DFT results

Crystal; Symmetry; Case; Theory; Remark; Result
Nb6S8Sn; No. 147; Se substitutional on S (Se_S) (4-fold site), on 1 of 24 sublattice sites; DFT (PBEsol); -; electronic density of states near the Fermi level (within about 0.4 eV) 0.348 states/eV per atom
LiAg3Cl4; I-42m; -; hybrid DFT (HSE06); -; "a 5.914 angstrom; length of lattice vector c 11.76 angstrom; density 3.813 g/cc; ⟨dNN⟩ 2.472 angstrom; smallest interatomic separation 2.385 angstrom"
Ca2PtNiN; P4/mmm; Pd substituting for Pt, 1 in 6; SG4; -; electronic density of states near the Fermi level (within about 0.4 eV) 0.405 states/eV per atom
Bi3AsS3; P21/m; -; r2SCAN+D3(BJ); -; mean atomic volume 27.0 A^3/atom
Al2Ga3InP6; No. 21; -; DFT (r2SCAN); -; "a 5.548 angstrom; lattice constant b 16.57 angstrom; length of lattice vector c 5.533 angstrom"
Ag2In2Sn; P4/mbm; (100) surface, 16.4 Å film; optB86b-vdW; doubtful: it includes the strain energy of another functional's geometry; surface formation energy 0.70 J m⁻²
Al4N8Sc3Y; No. 8; neutral Sc-site vacancy (V_Sc) (site 2 of 3), 64-atom host supercell, chemical potentials taken from the elemental phases; hybrid DFT (HSE06); doubtful: it includes the strain energy of another functional's geometry; formation energy 10.46 eV
Cr2Nb2Ti2V; No. 12; -; mBEEF; doubtful: it includes the strain energy of another functional's geometry; formation energy from the elements 0.18 eV/atom
B6NiTa8; No. 38; middle pair; DFT (r2SCAN); -; "a 9.844 angstrom; lattice constant b 8.360 angstrom; length of lattice vector c 9.022 angstrom; shortest Ni···Ni pair distance d_min 3.389 angstrom"
Ge3Se8Sn; No. 5; -; SCAN; doubtful: it includes the strain energy of another functional's geometry; formation energy from the elements -0.29 eV/atom
Al3FeSi2Zr3; No. 189; (10-10)-oriented surface, 5.7 Å thick layer; DFT (r2SCAN); -; electron work function 3.65 eV
Hf2STe3; No. 6; As substitutional on Te (As_Te) (site 2 of 3), on 1 of 12 sublattice sites; DFT (r2SCAN); -; electronic density of states near the Fermi level (within about 0.4 eV) 0.199 states/eV per atom
Y3Rh2Sn; -; (101) film, about 10 Å thick (on the ordered crystal's own axes); BLYP; -; electron work function 2.45 eV
MoS4W; No. 7; -; r2SCAN+D3(BJ); -; mean atomic volume 17.9 A^3/atom
CHfNZr; No. 99; neutral N-site vacancy (V_N) (next to 2 Hf and 4 Zr), cell size N_atoms = 48; hybrid DFT (HSE06); -; electronic density of states near the Fermi level (within about 0.4 eV) 0.184 states/eV per atom
FePt4; No. 166; (10-11)-oriented surface, 7.1 Å thick layer; DFT (r2SCAN); -; electron work function 5.44 eV
Ni2Co4PdPt; Pm; -; HSE12s; doubtful: it includes the strain energy of another functional's geometry; energy of mixing ΔE_mix (reference states: NiCo2Pd and NiCo2Pt, both in space group P3m1) -59.7 meV atom⁻¹
ThCr2Si2-type Fe2Ge2Np; -; (100)-oriented surface, 4.0 Å thick layer; DFT (PBEsol); doubtful; "electronic density of states near the Fermi level (within about 0.2 eV) 1.015 states/eV per atom; spin polarisation near the Fermi level 46.36 %; maximum local spin moment 1.248 Bohr magnetons"
AsGeNSr2; No. 11; (010)-oriented surface, 5.9 Å thick layer; hybrid DFT (HSE06); -; theoretical minimum direct band gap 0.890 eV
AlIn4N5; No. 8; -; DFT (PBEsol); without LO-TO splitting; ω_max(Γ) 658 cm^-1
Cl6KNa2Y; No. 146; -; hybrid DFT (HSE06); -; "a 7.164 angstrom; length of lattice vector c 19.50 angstrom"
HfSe8Ta2Ti; -; Br substitutional on Se (Br_Se) (site 1 of 8) in a sheet, on 1 of 32 sublattice sites; MACE-MPA-0 (machine-learned potential); -; energy of substitution -0.51 eV
gadolinium nickelate (GdNiO3); No. 167; -; DFT (PBEsol); -; K0 202 GPa
BiCs2F6; No. 225; (111)-oriented surface, 10.7 Å thick layer; r2SCAN+SOC; -; electron work function 5.55 eV
HIOSr; No. 12; neutral Sr-site vacancy (V_Sr), 32-atom host supercell, chemical potentials taken from the elemental phases; DFT (PBEsol); -; formation energy 8.67 eV
AsMn2V; No. 225; (110)-oriented surface, 8.0 Å thick layer; DFT (PBEsol); doubtful; net magnetic moment μ 0.26 μ_B/atom
potassium metatitanate (K2TiO3); No. 63; Cs substitutional on K (Cs_K), on 1 of 12 sublattice sites; hybrid DFT (HSE06); -; "theoretical largest energy gap near the Fermi level 5.310 eV; theoretical energy of the lowest unoccupied state relative to the highest occupied state 5.310 eV"
IrMo; -; (110)-oriented film, ~10 Å thick ({100} of the parent cubic lattice); DFT (PBEsol); -; electron work function 4.73 eV
C2N2Ti5V3; No. 8; (010)-oriented surface, 3.4 Å thick layer; hybrid DFT (HSE06); -; electronic density of states near the Fermi level (within about 0.2 eV) 0.626 states/eV per atom
Cu2V3; No. 139; (001)-oriented surface, 13.7 Å thick layer; DFT (r2SCAN); -; surface formation energy 2.30 J m⁻²
AgBaBiS3; No. 11; neutral Ag-site vacancy (V_Ag), cell size N_atoms = 24; hybrid DFT (HSE06); -; "theoretical largest energy gap near the Fermi level 1.798 eV; theoretical energy of the lowest unoccupied state relative to the highest occupied state 0.000 eV"
CaMgO6Ti2; No. 146; Ga substitutional on Mg (Ga_Mg), on 1 of 4 sublattice sites; DFT (r2SCAN); -; "net magnetic moment of the simulation cell (spin only) 1 Bohr magnetons; maximum local spin moment 0.116 Bohr magnetons"